Simulation summary

Q: What does r2SCAN meta-GGA give for O_C (site 1 of 3) in Ti6C5N (space group C2/m) (on 1 of 15 sublattice sites)?
A: The electronic density of states near the Fermi level (within about 0.4 eV) is 0.226 states/eV per atom.

Q: What does DFT (PBEsol) give for V_Pt^{0} in cubic Laves phase CaPt2 (24 atoms per supercell)?
A: The electronic density of states near the Fermi level (within about 0.4 eV) is 0.604 states/eV per atom.

Task: estimate the DFT-LDA result for Li_Cu (next to 2 Au and 6 Bi) in AuCu2Bi3 (space group P-3m1) (x_Li = 25%).
Answer: electronic density of states near the Fermi level (within about 0.4 eV) 0.430 states/eV per atom

Task: estimate the DFT (PBE) result for V_Cu^{0} in Mo2CuAl5 (space group P4/mmm) (32 atoms per supercell).
Answer: electronic density of states near the Fermi level (within about 0.4 eV) 0.221 states/eV per atom

Q: What does DFT (PBE) give for As substituting for Te in InGaTe2 (space group R-3m) (25% As)?
A: The electronic density of states near the Fermi level (within about 0.4 eV) is 0.318 states/eV per atom.

Task: estimate the rVV10 result for HfTaNb2C4 (space group P4mm).
Answer: electronic density of states near the Fermi level (within about 0.4 eV) 0.318 states/eV per atom

Task: estimate the r²SCAN+rVV10 result for fcc elemental rhodium.
Answer: electronic density of states near the Fermi level (within about 0.4 eV) 1.347 states/eV per atom

Q: What does r2SCAN meta-GGA give for O substituting for N (site 2 of 6) in HfTi4VN6 (space group P3m1) (4.17% O) (remark: doubtful: a reported test of magnetic order or of stability may not show what is said of it)?
A: The electronic density of states near the Fermi level (within about 0.4 eV) is 0.437 states/eV per atom.